2H-tungsten(IV) selenide (#194), substitutional zinc on the tungsten site (Zn(W)) / DD-RSH-CAM / (-1/0) acceptor level above the valence band 0.34 eV / (-1/0) acceptor level below the conduction band 1.17 eV / (-2/-1) double acceptor level above the valence band 1.12 eV / (-2/-1) double acceptor level below the conduction band 0.38 eV
elemental silicon (Si), scandium interstitial (Sc(i)), ground-state structure at each charge state q / DD-r2SCAN (remark: the spin is unsure) / (0/+1) donor level above the valence band 0.85 eV / dε(+1/0)/dP, referenced to the VBM -17 meV/GPa / d[EC − ε(+1/0)]/dP 0 meV/GPa [observed: Si (Fd-3m): defect level below the conduction band 0.21 eV (for Sc, donor, interstitial, DLTS)]